First-principles data

We ran r²SCAN ΔSCF on HSE06 geometries on the mean line of the regular Si atoms inside the amorphous SiO2 on the channel's upper face in a stack of HfO2/SiO2/strained-Si0.5Ge0.5(001) stack (Si in-plane lattice parameter) (remark: one small model of the interface; the alloy is an ordered stand-in; the frozen core made Si's shifts 12% too large in test molecules; includes this model's interface dipole) and found that its core-level Si 2p binding-energy shift (relative to the mean line inside the Si0.5Ge0.5) is 3.79 eV. When Ge-alloyed polar Pca2₁ ZrO2 with Ge on 6.25% of cation sites (0% biaxially strained (001) film, disorder represented by a single Zr30Ge2O64 SQS, concerted polarization flip along the tetragonal pathway) is calculated with DFT (LDA) (remark: not checked against measurements), the switching barrier is 22.7 meV per formula unit, the energy of the reversed state relative to the start, with the dopants left in place is 9.7 meV per formula unit and the spontaneous polarization (half the charge switched along c) is 47.8 μC/cm². We ran RPBE on Pt(Ni) in MnP-type NiSi (remark: not checked against measurements) and found that its lowest principal value of the elastic dipole (positive if it expands the crystal) is 6.3 eV, its middle principal value of the elastic dipole (positive if it expands the crystal) is 6.8 eV and its highest principal value of the elastic dipole (positive if it expands the crystal) is 7.3 eV. When CoI2 on Co(0001) is calculated with detailed balance with unit sticking on rev-vdW-DF2 (remark: this method missed its lab check on binding energies), the log10 of the desorption rate constant in s⁻¹ (200 °C) is -27.0, the log10 of the desorption rate constant in s⁻¹ (300 °C) is -19.3 and the log10 of the desorption rate constant in s⁻¹ (400 °C) is -13.9. We ran PBE0-D3(BJ) on r²SCAN+rVV10 geometries on the reaction Al-O + CH3OH → Al-OCH3 + H-O of one molecule with one Al-O bond in glassy Al2O3 (attack at the Al of one AlO5 unit, on a typical 1.91 Å bond whose leaving O is shared by 4 Al at 91°, 92° and 156° to it) (remark: the same calculation in r2SCAN+rVV10 missed its lab check on reaction energies; a learned potential made the glass; other bonds change too; the search is unsure in glasses with a metal; the attacked bond doesn't fully break; includes a lasting rearrangement of the glass) and found that its reaction energy (from the free gas and the empty glass, negative if favourable) is 3.25 eV. When a 6-atom Rh cluster on bare TiN(111), ending in Ti (lowest flat-lying form) is calculated with DFT (PBEsol) (remark: the slab's magnetism may be an artefact), the shortest Rh-Rh distance within the cluster is 2.77 Å, the shortest distance to a surface Ti atom is 2.41 Å, the net Bader charge on the cluster is -4.84 e, the net Hirshfeld spin moment on the cluster is 0.0 μB and the adhesion energy against the free cluster frozen in this shape (positive if bound) is 27.55 eV. We ran HSE06-D3(BJ)//r²SCAN+rVV10 on the etch step (*N)2(*NH)SiF + HF(g) + NH3(g) → (*N)2SiF2···*NH2 + NH3(g) (HF adding across the Si-N back bond (to *NH), with NH3 as the proton's relay) on (0001) face of beta-Si3N4 bearing 6.0 fluorine atoms and 6.0 NH groups per square nanometer (periodic slab with a lateral area of 1.50 nm²) (remark: r2SCAN+rVV10 missed its lab check on barriers) and found that its activation barrier (from the adsorbed state) is 1.25 eV, its transition-state energy (relative to the separated reactants) is 0.11 eV, its reverse barrier (from the adsorbed products) is 0.27 eV and its overall barrier (largest rise from any state to a later one, desorption included) is 1.46 eV. When MoOF2* dissociation to MoOF* + F* at the (111) surface of molybdenum is calculated with RPBE//rev-vdW-DF2 (remark: this method puts whole depositions too far uphill), the reaction energy (each species adsorbed separately) is -0.03 eV. We ran DFT (LDA) on a bilayer of H-WSTe (Te-W-S from the bottom) on WSe2 sliding from AbA BcB to AbA CaC stacking (stacking order: bottom → top, anions: uppercase, in-plane lattices: strained to match) (remark: not checked against measurements) and found that its lattice constant is 3.276 Å, its change in the electrostatic potential step (vacuum above minus below) is 91.9 mV, its switchable 2D polarization (half the magnitude of the change in the vertical dipole per area) is 0.407 pC/m, its sliding barrier (out of AbA CaC stacking) is 22.54 meV per unit cell, its sliding barrier per area (out of AbA CaC stacking) is 2.426 meV/Å² and its sliding barrier (out of AbA BcB stacking) is 12.72 meV per unit cell. We ran HISS on interstitial O in non-crystalline In-Ga oxide of metal ratio In:Ga = 3:1 (relative to (1/2)O2 with EF at the CB minimum, site whose relaxed q = 0 state is a peroxy group, bonds in Å: first O to Ga 1.96 and In 2.20, second O to Ga 1.88 and In 2.56) (remark: a learned potential made the glass; not checked against measurements, and a related check on crystals missed; one site in one model) and found that its formation energy (charge 0) is 0.82 eV and its formation energy (charge -2) is -1.52 eV. We ran DFT (r2SCAN) on V_N near the Al2O3/GaN(0001) interface (6.2 Å into the GaN from interface 2, the N face, (000-1), of GaN against Al2O3, total charge +1, reaction: the N vacancy + H2 → 2 H on its cations) (remark: one path at one site in one model; not checked against measurements) and found that its forward barrier is 0.09 eV, its reverse barrier is 2.04 eV and its reaction energy (final less initial state) is -1.94 eV. We ran BEEF-vdW + harmonic transition-state theory on rescaled rev-vdW-DF2 geometries and vibrations on S out-diffusion at the Al/Sc-terminated Al3Sc(111) surface (sulfur at 1.1 atoms per nm², moving from its lowest energy minimum at depths of 2.15 to 4.3 Å to its lowest at depths up to 2.15 Å) (remark: not checked against measurements; metastable, as a structure with a displaced host atom lies over 1 eV lower; the saddle leads to a state with a displaced host atom) and found that its log10 of the rate constant in s⁻¹ (200 °C) is 10.1, its log10 of the rate constant in s⁻¹ (300 °C) is 10.6 and its log10 of the rate constant in s⁻¹ (400 °C) is 10.9. When the gas-phase dissociative electron attachment e⁻ + AlH(OSiMe3) → AlH + OSiMe3⁻ is calculated with CCSD(T)//ωB97X-D3(BJ) (remark: not checked against measurements), the thermochemical threshold energy at 0 K is 1.28 eV. When polar orthorhombic (Pca21) Hf0.5Zr0.5O2 with uncompensated vacancies on 1.56% of the O sites ((111) film at 0% biaxial strain, one quasi-random Hf16Zr16O63 cell, single domain, axis 1 the long one and 3 along the polarization as counted from fluorite) is calculated with DFT (LDA) (remark: not checked against measurements), the piezoelectric constant d33,f of a clamped film (along its normal) is -2.06 pm/V. We ran r²SCAN-D4//ωB97X-D3(BJ) on NH2⁻ formation from gaseous TiCl(NH2) by electron-induced ion-pair dissociation, leaving TiCl⁺ (remark: not checked against measurements) and found that its thermochemical threshold energy at 0 K is 10.58 eV. We ran rev-vdW-DF2 on the elementary step cyclo[C(CH)CHCHCHCH]* → cyclo[C(C)CHCHCHCH]* + H* on the Ir(111) surface (remark: this method missed its lab check) and found that its activation barrier from the adsorbed reactant is 0.63 eV. We ran rev-vdW-DF2 on r²SCAN+rVV10 geometries on single Pb atom on freestanding pristine monolayer 1T-PtSe2 (remark: not checked against measurements) and found that its barrier to pass through the sheet from where it lands is 2.32 eV and its barrier to pass through the sheet from its deepest site is 2.52 eV. When Ru(Hf) in HfN (space group Fm-3m, No. 225) is calculated with DFT (r2SCAN) (remark: not checked against measurements), the solution energy (against bulk Ru and bulk Hf) is 4.04 eV. When the gas-phase dissociative electron attachment e⁻ + TeCl(OMe) → Te(OMe) + Cl⁻ is calculated with ωB97M-V//ωB97X-D3(BJ) (remark: not checked against measurements), the thermochemical threshold energy at 0 K is -0.86 eV. When sphalerite-structure Al0.67Sc0.33N:(Mg,Ti) with 8.33 at.% Mg and 8.33 at.% Ti relative to all cations (zero pressure, one Al24Sc16Ti4Mg4N48 SQS) is calculated with DFT (r2SCAN) (remark: not checked against measurements), the lattice constant a is 4.584 Å. When SiH3OC(CH3)(CHC(CH3)(O))(a) fragmentation to SiH2OC(CH3)(CHC(CH3)(O))(a) + H(a) on (110)-oriented CsCl-type RuSi with Ru and Si in the terminating layer is calculated with harmonic transition-state theory on rev-vdW-DF2 (remark: this method missed its lab check on barriers; a lower, chelated state may have been missed; it probably has a faster way to split), the log10 of the forward rate constant in s⁻¹ (200 °C) is 11.1, the log10 of the forward rate constant in s⁻¹ (300 °C) is 11.6 and the log10 of the forward rate constant in s⁻¹ (400 °C) is 11.9. When gaseous SiMe2(NEtMe) (name: (ethylmethylamido)dimethylsilicon) is calculated with r²SCAN-D4//ωB97X-D3(BJ) (remark: not checked against measurements), the vertical ionization energy is 6.34 eV, the adiabatic ionization energy is 5.46 eV, the vertical electron affinity is 0.07 eV, the adiabatic electron affinity is 0.68 eV and the anion vertical detachment energy is 1.44 eV. When the aqueous reaction H2O + SiHBr(SiH3)2 → HBr + SiH(OH)(SiH3)2 (undissociated molecules at 1 mol/L in pure water, no explicit solvent) is calculated with DLPNO-CCSD(T)/CBS//B3LYP-D4 plus ωB97M-V/SMD solvation (remark: checked against only a few measurements), the Gibbs energy of reaction at 25 °C is 22.3 kJ/mol. We ran DFT (r2SCAN) on Y(Hf) in HfO2 (space group Pca2_1, No. 29) (spin-polarized, total moment 1 μB at charge state 0 and 0 μB at charge state -1) (remark: the same atoms are lower as another defect; such barriers missed their lab check, and real ones can be far lower) and found that its classical capture barrier from the configuration-coordinate curves (electron capture at charge 0) is 2.43 eV.